DFT results

compound  case  theory  remark  highest occupied level of the slab's upper half (relative to vacuum) [eV]  lowest unoccupied level of the slab's upper half (relative to vacuum) [eV]
fluorinated anatase TiO2(101), with 5.2 terminal F and 5.2 bridging F per nm², after adsorbing 3.4 HF per nm²  1.16 nm² cell  HSE06//r2SCAN+rVV10  a rebuilt layer, which a real surface needn't reach  -10.31  -6.33
TiO2-terminated tetragonal SrTiO3 (001), originally clean, after adsorbing 2.5 HF per square nanometre  1.21 nm² surface cell  HSE06//r2SCAN+rVV10  a rebuilt layer, which a real surface needn't reach  -7.54  -4.07
(001) surface of monoclinic WO3, bare at first, after ligand exchange of 5.5 O per nm² at a ratio of 2 F per O  1.08 nm² surface cell  r2SCAN+rVV10  a rebuilt layer, which a real surface needn't reach  -9.38  -7.07
GaN(10-10) with NH2 singly capping each uppermost Ga and H singly capping each uppermost N, 4.1 NH2 per nm² of which are substituted by F  0.99 nm² surface cell  r2SCAN+rVV10  -  -6.62  -4.01
AlN(0001), with three F for every four top Al atoms, after replacing 6.0 N per nm² by 3 F each  1.00 nm² surface cell  HSE06//r2SCAN+rVV10  a rebuilt layer, which a real surface needn't reach; the polar slab has an unscreened field  -8.22  -3.12
Si(111) surface, reconstructed (2×2) with adatoms and rest atoms and initially bare, after adsorbing 3.9 HF per square nanometre  1.53 nm² surface cell  r2SCAN+rVV10  a rebuilt layer, which a real surface needn't reach; this method missed its lab check on level shifts  -5.66  -4.45
α-MoO3(010) following HCl adsorption on the bare surface to θ = 0.8 nm⁻²  1.29 nm² surface cell  r2SCAN+rVV10  the slab may be too thin  -8.47  -6.60
initially bare GaAs(110), after adsorbing 13.3 O per nm²  1.35 nm² cell  r2SCAN+rVV10  a rebuilt layer, which a real surface needn't reach; this method missed its lab check on level shifts  -6.14  -3.96